Calculated properties

According to r2SCAN+rVV10, SnB4S7 (space group Pmn21) has a formation energy of -0.51 eV per atom.
According to r2SCAN+U, Sr<sub>10</sub>Fe<sub>10</sub>O<sub>29</sub> (space group #47) has a formation energy of -2.27 eV per atom.
According to DFT (r2SCAN), AlAsO<sub>3</sub> (aluminium arsenite) (space group #148) has a formation energy of -2.30 eV per atom.
According to hybrid DFT (HSE06), Ca<sub>3</sub>Al<sub>4</sub>O<sub>9</sub> (space group #35) has a formation energy of -3.14 eV per atom.